Within rev-vdW-DF2, Ru(cyclo[CH2CHCHCHCHCH])(PhEt) adsorbed on Ru(10-11) (PhEt: ethylbenzene) (remark: an adsorbate's ring lies on the surface, and has nearly left its metal) is found to have a shortest bond from adsorbate Ru to surface Ru of 2.32 Å, a shortest bond from adsorbate C to surface Ru of 2.13 Å, a longest C-C bond length within the adsorbate of 1.53 Å and a longest Ru-C bond length within the adsorbate of 2.18 Å.